Simulation summary

| formula | space group | case | method | remark | result |
|---|---|---|---|---|---|
| Si(111)-2×2 with adatoms plus rest atoms, clean | - | surface Si atom (bonded to 3 Si; 1.1 Å below the adsorbate-free surface's top heavy atom) beside intact adsorbed acetic acid, coverage 0.65 × 10¹⁴ cm⁻² | r2SCAN on r2SCAN+rVV10 geometries | the real surface's full reconstruction is left out; at best metastable, as a reacted form is lower; a bond of the surface opens | Bader charge on Si in the ground state 0.03 e; Q$_{Bader}$ of Si (final state, incl. core-hole charge) -1.24 e |
| (100)-oriented Si$_{0.5}$Ge$_{0.5}$ with a bare surface (tilted dimers, p(2×2) superstructure) | - | surface Si atom (bonded to H, 2 Si and Ge; 0.7 Å below the adsorbate-free surface's top heavy atom) beside intact adsorbed SiHMe3, coverage 0.82 × 10¹⁴ cm⁻² | r2SCAN on r2SCAN+rVV10 geometries | one random arrangement of the alloy | Bader charge on Si in the ground state 0.11 e; Q$_{Bader}$ of Si (final state, incl. core-hole charge) -0.69 e |
| bare α-quartz SiO$_2$(0001) surface closed by Si–O–Si bridges | - | surface Si atom (bonded to 3 O, and to N of the adsorbate; 0.5 Å below the adsorbate-free surface's top heavy atom) beside the adsorbed product of the step Hf(NEtMe)4 → Hf(NEtMe)3* + NEtMe*, coverage 0.70 × 10¹⁴ cm⁻² | r2SCAN on r2SCAN+rVV10 geometries | the product may have lower forms; less sure, as electrons probably drifted into a level that the hole pulls down | Q$_{Bader}$ of Si (final state, incl. core-hole charge) 3.19 e |
| clean Pd(111) | - | Si atom (in SiH; bonded to H, and to 3 Pd of the surface) of reacted SiH4 (split into SiH (on Pd) and 3 × H (on Pd)), coverage 0.95 × 10¹⁴ cm⁻² | r2SCAN on r2SCAN+rVV10 geometries | other products may be lower | Bader charge on Si in the ground state 1.82 e; Q$_{Bader}$ of Si (final state, incl. core-hole charge) 0.62 e; extra electrons in the adsorbate's Bader volumes with the core hole relative to the ground state (overestimate of charge transfer) 1.87 |
| clean Mo(110) | - | Si atom (in CH3Si; bonded to C, and to 4 Mo of the surface) of reacted SiMeCl3 (split into CH3Si (on Mo) and 3 × Cl (on Mo)), coverage 0.89 × 10¹⁴ cm⁻² | r2SCAN on r2SCAN+rVV10 geometries | other products may be lower | Bader charge on Si in the ground state 0.47 e; Q$_{Bader}$ of Si (final state, incl. core-hole charge) -0.26 e; extra electrons in the adsorbate's Bader volumes with the core hole relative to the ground state (overestimate of charge transfer) 1.39 |
| bare TiO$_2$ rutile (110) surface | - | Si atom (in SiH3; bonded to 3 H, and to O of the surface) of the adsorbed product of the step SiH3(NiPr2) → SiH3* + NiPr2*, coverage 0.87 × 10¹⁴ cm⁻² | r2SCAN on r2SCAN+rVV10 geometries | the product may have lower forms | Bader charge on Si in the ground state 2.77 e; Q$_{Bader}$ of Si (final state, incl. core-hole charge) 2.25 e; extra electrons in the adsorbate's Bader volumes with the core hole relative to the ground state (overestimate of charge transfer) 0.31 |
| clean Ta(110) | - | Si atom (in ClSi; bonded to Cl, and to 4 Ta of the surface) of reacted SiCl4 (split into ClSi (on Ta) and 3 × Cl (on Ta)), coverage 0.81 × 10¹⁴ cm⁻² | r2SCAN on r2SCAN+rVV10 geometries | other products may be lower | Bader charge on Si in the ground state 0.10 e; Q$_{Bader}$ of Si (final state, incl. core-hole charge) -0.41 e; extra electrons in the adsorbate's Bader volumes with the core hole relative to the ground state (overestimate of charge transfer) 1.28 |
| ZrSiO$_4$ | I4$_1$/amd, No. 141 | Y atom occupying a Zr lattice site adjacent to a vacant O site, charge -1, atom: Si with 3 O at 1.67 to 1.69 Å, 1.4 Å from the defect | DFT-r2SCAN | the vacancy's electrons may be shared out unevenly | ground-state Bader charge of Si 1.86 e; defect-induced change in the Bader charge on silicon -1.33 e |
| pristine NiSi(010) in the Pnma setting with b as the smallest lattice parameter | - | surface Si atom (bonded to 4 Ni and Si, and to Zr of the adsorbate; 0.2 Å above the adsorbate-free surface's top heavy atom) beside intact adsorbed Zr(NMe2)4, coverage 0.44 × 10¹⁴ cm⁻² | r2SCAN on r2SCAN+rVV10 geometries | the thin slab distorts; the surface is metastable, as it has a lower form; partly dissociated, with a bond stretched by over 18% | Bader charge on Si in the ground state 0.00 e; Q$_{Bader}$ of Si (final state, incl. core-hole charge) -0.69 e |
| clean Cu(111) | - | Si atom (bonded to 3 Cl, and to Cu of the surface) of intact adsorbed SiCl3, coverage 1.14 × 10¹⁴ cm⁻² | r2SCAN on r2SCAN+rVV10 geometries | - | Bader charge on Si in the ground state 1.96 e; Q$_{Bader}$ of Si (final state, incl. core-hole charge) 1.28 e; extra electrons in the adsorbate's Bader volumes with the core hole relative to the ground state (overestimate of charge transfer) 0.94 |
| 4H-SiC | P6$_3$mc, No. 186 | Ir at an interstitial site, 4H polytype, charge +3, atom: Si with 4 C at 1.75 to 2.04 Å and 1 Ir at 2.20 Å, 2.2 Å from the defect | DFT-r2SCAN | - | ground-state Bader charge of Si 2.66 e; defect-induced change in the Bader charge on silicon -0.07 e |
| adsorbate-free (111) surface of CoSi$_2$ with Si/Co/Si as its top three atomic layers | - | surface Si atom (bonded to 3 Co, and to O of the adsorbate; 0.3 Å above the adsorbate-free surface's top heavy atom) beside intact adsorbed RuO4, coverage 0.91 × 10¹⁴ cm⁻² | r2SCAN on r2SCAN+rVV10 geometries | partly dissociated, with a bond stretched by over 18%; may be in another magnetic state; at best metastable, as a reacted form is lower; a bond of the surface opens | Bader charge on Si in the ground state 1.33 e; Q$_{Bader}$ of Si (final state, incl. core-hole charge) 0.67 e |